{"compound": "tetragonal bismuth oxyselenide", "space_group": "I4/mmm", "method": "a model fitted to full electron-phonon transport (PBEsol, on bands fitted to HSE06's, with spin-orbit coupling)", "optimal orientation-averaged p-type S²σ from a model fitted to full e-ph matrix elements [μW/(cm K²)]": 15}